DFT results

- Ti$_{6}$GaO in R$\bar{3}$, #148: LAK DOS near E$_{F}$ (about ±0.2 eV) 0.734 states/eV per atom
- ordered Cd$_{0.5}$Hg$_{0.25}$Zn$_{0.25}$Te in P3m1, #156: Stillinger-Weber (force field) lowest ω$_{opt}$(Γ) (< 0 if imaginary) 31.13 cm-1
- Ti$_{8}$Mo$_{2}$NiPt in I4/mmm, #139: HSE06 hybrid DFT V/N 15.6 Å³/atom
- ZnN6 in C2, -1.6% biaxial strain in the (001) plane: DSH calculated band-gap energy 6.70 eV
- ordered Rb$_{0.5}$Na$_{0.5}$ZnSb in P$\bar{3}$m1, #164: DFT (PBEsol) C13 10.65 GPa, C33 22.31 GPa, C44 13.24 GPa, polycrystalline Poisson's ratio ν (Hill average) 0.211, aggregate compressional wave velocity V$_{P}$ 3.388 km s⁻¹, transverse wave speed c$_{T}$ in a polycrystalline solid 2.051 km s⁻¹
- CsLuSeTe in R3m: DFT-LDA CBM effective mass 0.43 m0
- MgLaY in I4mm, #107: DFT (PBEsol) ΔH$_{f}$ -0.05 eV atom⁻¹
- ordered In$_{0.6}$Al$_{0.4}$P$_{0.4}$Sb$_{0.6}$ in R3m, #160: DFT (PBEsol) V/N 28.5 Å³/atom
- Y6Co4NiPd in I4/mmm, +2.4% uniaxial strain along [100]: HISS calculated band-gap energy 0.00 eV
- stannite MgCu$_{2}$SnS$_{4}$: HSE06 hybrid DFT V/N 20.9 Å³/atom
- Ni$_{5}$PtB$_{6}$ in Cm, #8: r2SCAN meta-GGA mean Pt–neighbor distance (4 nearest neighbors) 2.140 angstrom, mean Ni–neighbor distance (4 nearest neighbors) 2.004 angstrom
- InTiPt$_{6}$ in P4/mmm, #123: DFT (PBEsol) ΔH$_{f}$ -0.68 eV atom⁻¹
- RaGa$_{2}$H$_{6}$ in R3m, #160: r2SCAN+SOC calculated E$_{g}$ (direct) 3.118 eV
- MgAs$_{2}$ in Pna2$_{1}$, #33: DFT (PBEsol) ΔH$_{f}$ -0.24 eV atom⁻¹
- Ti3Mo2Pt in P4/mmm, at 2 GPa: r2SCAN meta-GGA calculated band-gap energy 0.00 eV
- LaCu2Ga3 in P6/mmm, +1.6% biaxial strain in the (10-10) plane, other dimensions held: PET-OMat-S (machine-learned potential) energy relative to the unstrained structure 5.399 meV per atom, avg. in-plane stress (+ = tension) 2.936 GPa
- Pb2Se3S in R-3m: rSCAN DOS near E$_{F}$ (about ±0.4 eV) 0.580 states/eV per atom
- PtPdAgAl in P4mm, #99: PBEsol+SOC DOS near E$_{F}$ (about ±0.2 eV) 0.264 states/eV per atom, mean magnitude of the group velocity on the Fermi surface 9.263 10⁵ m/s
- SnSSe in P2$_{1}$/m, #11: rVV10 (remark: without LO-TO splitting) highest optical phonon frequency at Γ 281 cm-1
- ordered CdS$_{0.4}$Se$_{0.6}$ in R3m, #160, under biaxial strain of -1% in the (0001) plane: HSE06 hybrid DFT (remark: without LO-TO splitting) highest optical phonon frequency at Γ 293 cm-1
- Li$_{3}$NbS$_{3}$Te in R3m, #160, biaxially strained by +2% in the (0001) plane, cell otherwise fixed: DSH calculated band-gap energy 4.44 eV
- NbRuAl in P$\bar{6}$m2, #187: rMS-RPBEl calculated band-gap energy 0.00 eV
- WTaRh$_{6}$ in P$\bar{6}$m2, #187: MACE-MPA-0 (machine-learned potential) lowest ω$_{opt}$(Γ) (< 0 if imaginary) 99.77 cm-1
- ordered In$_{0.5}$Al$_{0.5}$P$_{0.5}$As$_{0.5}$ in Pmm2, #25, uniaxial [001] strain of +1.5%: PET-MAD-S 1.6 (machine-learned potential) V/N 24.3 Å³/atom
- ordered Cd$_{0.6}$Hg$_{0.4}$S in R3m, #160: r2SCAN meta-GGA calculated E$_{g}$ (direct) 0.549 eV
- Sn$_{5}$C in P$\bar{6}$m2, #187: HISS calculated band-gap energy 0.00 eV
- TiNb$_{2}$N$_{3}$ in P6$_{3}$mc, #186: WC DOS near E$_{F}$ (about ±0.4 eV) 0.599 states/eV per atom
- Ag3Zn in I4/mmm: DFT (PBEsol) in-plane ρλ product 8.235 10⁻¹⁶ Ω m², ρ$_{0λ}$ along c 8.055 10⁻¹⁶ Ω m²
- Ba$_{2}$Y$_{2}$LiAg$_{3}$ in I4mm, #107: HSE06 hybrid DFT aggregate compressional wave velocity V$_{P}$ 3.043 km s⁻¹, transverse wave speed c$_{T}$ in a polycrystalline solid 1.670 km s⁻¹, elastic Debye temperature θ$_{D}$ 179.1 K
- HRhS$_{2}$ in Pmn2$_{1}$, #31: r2SCAN+rVV10 CBM effective mass 0.34 m0
- PtCu$_{6}$Zn in P4/mmm, #123: DFT (PBEsol) compression modulus 175 GPa
- Sr$_{2}$Au$_{3}$Ge in R$\bar{3}$m, #166, under biaxial strain of -0.75% in the (0001) plane: MACE-MPA-0 (machine-learned potential) lowest ω$_{opt}$(Γ) (< 0 if imaginary) 21.25 cm-1